When ordered Ta₀.₅Nb₀.₅I₄ (Cc) is calculated with hybrid DFT (HSE06), the computed smallest direct band-gap energy E_g,dir is 1.19 eV.